Computed values

1. O vacancy near the interface of m-HfO2(001) on a-SiO2, 6.2 Å into the amorphous SiO2 from interface 2, at a site bonded to 2 Si: r²SCAN (remark: one site in one model; a metastable level in HSE06; includes a wider rearrangement of the stack; not converged with the cell's size; the same calculation in HSE06 missed its lab check) ε(+2/+1) − E_VBM (monoclinic HfO2) 2.40 eV